As4Sb4Se5STe6 (space group P-1) by PET-OMat-S+D3(BJ) (machine-learned potential) -> energy of formation -0.13 eV per atom